r2SCAN meta-GGA gives Nb₄AuIn (Cmmm, #65) a second-order elastic constant C11 of 234 GPa, a second-order elastic constant C12 of 119 GPa, a second-order elastic constant C13 of 148 GPa, a second-order elastic constant C22 of 272 GPa, a second-order elastic constant C23 of 93.9 GPa and a second-order elastic constant C33 of 252 GPa.
r²SCAN+rVV10 predicts that CdC₂O₄·3H₂O (P1̄, #2) has a second-order elastic constant C24 of -3.8 GPa, a second-order elastic constant C25 of 6.5 GPa, a second-order elastic constant C26 of -2.9 GPa, a second-order elastic constant C34 of -2.1 GPa, a second-order elastic constant C35 of 7.6 GPa and a second-order elastic constant C36 of -4.3 GPa.
r2SCAN meta-GGA gives CaPt₂ZnAl (I4̄m2, #119) a second-order elastic constant C11 of 127 GPa, a second-order elastic constant C12 of 80.5 GPa, a second-order elastic constant C13 of 105 GPa, a second-order elastic constant C33 of 182 GPa, a second-order elastic constant C44 of 30.5 GPa and a second-order elastic constant C66 of 32.0 GPa.
r²SCAN+rVV10 gives Pd₅AlI₂ (I4/mmm, #139) a second-order elastic constant C11 of 89.9 GPa, a second-order elastic constant C12 of 23.4 GPa, a second-order elastic constant C13 of 27.1 GPa, a second-order elastic constant C33 of 45.0 GPa, a second-order elastic constant C44 of 26.7 GPa and a second-order elastic constant C66 of 36.9 GPa.
r2SCAN meta-GGA predicts that Y2CoPdAl4 (Amm2) has a second-order elastic constant C44 of 38.8 GPa, a second-order elastic constant C55 of 58.0 GPa and a second-order elastic constant C66 of 93.6 GPa.
r2SCAN meta-GGA gives TaNi4Pt (F-43m) a second-order elastic constant C11 of 416 GPa, a second-order elastic constant C12 of 182 GPa and a second-order elastic constant C44 of 131 GPa.
r²SCAN+U gives GaVF4 (C2/c) a second-order elastic constant C46 of -3.3 GPa.
r2SCAN meta-GGA predicts that ScZr₂NiCu₂In₃ (Amm2, #38) has a second-order elastic constant C11 of 130 GPa, a second-order elastic constant C12 of 103 GPa, a second-order elastic constant C13 of 102 GPa, a second-order elastic constant C22 of 201 GPa, a second-order elastic constant C23 of 58.0 GPa and a second-order elastic constant C33 of 194 GPa.